Simulation summary

Task: estimate the PBEsol result for cubic SrTiO3 (Pm-3m) (-4.5% uniaxial strain along [111]).
Answer: elastic strain energy 22.70 meV/atom and σ (uniaxial, tension positive) -13.69 GPa

Q: What does PBEsol give for CoSn2 (I4/mcm) (remark: without LO-TO splitting)?
A: The highest-frequency Γ mode without LO–TO splitting is 231 cm⁻¹.

Q: What does PBE give for Ti8Al4CN3 (P2/m) (+1% biaxial strain in the (001) plane)?
A: The lattice parameter a is 5.274 angstrom, the lattice parameter b is 3.045 angstrom, the lattice parameter c is 13.58 angstrom, the ρ is 4.148 g/cm3, the average nearest-neighbour interatomic distance is 2.284 angstrom and the distance from nitrogen to the closest atom in its first coordination shell is 2.095 angstrom.

Task: estimate the PBEsol result for WHfO<sub>5</sub> (Pmc2<sub>1</sub>) (on the lattice of TiWO5).
Answer: effective mass of electrons 0.97 m_0